## CHCCHCCHC(a) → CHCCHCCH(a) + C(a) on the rhodium (100) surface
rev-vdW-DF2 results
remark: the barrier may be too low, as DFT didn't follow the whole path
d_TS(C–C) of the breaking bond: 1.92 angstrom
imaginary frequency of the transition state (magnitude, rigid slab): 224 cm^-1
total net Bader charge of the adsorbed species in the TS geometry: -0.98 e
ZPE correction to the forward barrier: -0.06 eV

## splitting of CHC(CF₃)(O)O* into co-products CF₃C(O)O* and CH* on the (100) face of iridium
rev-vdW-DF2 results
d_TS(C–C) of the breaking bond: 2.06 angstrom
imaginary frequency of the transition state (magnitude, rigid slab): 599 cm^-1
total net Bader charge of the adsorbed species in the TS geometry: -0.97 e
ZPE correction to the forward barrier: -0.07 eV

## elementary step CH₃CH* → CH₃* + CH* on HfN(100) with mixed Hf/N termination
rev-vdW-DF2 results
d_TS(C–C) of the breaking bond: 2.10 angstrom
imaginary frequency of the transition state (magnitude, rigid slab): 430 cm^-1
total net Bader charge of the adsorbed species in the TS geometry: -0.48 e
ZPE correction to the forward barrier: -0.03 eV